Computed values

compound & space group & system & theory & theoretical bandgap [eV] \\
\hline
WMoN2 & P3m1 & +1.5% shear strain between [1-100] and [11-20] & r²SCAN & 0.0 \\
trigonal zinc silicon nitride & P3m1 & - & B3LYP & 2.5 \\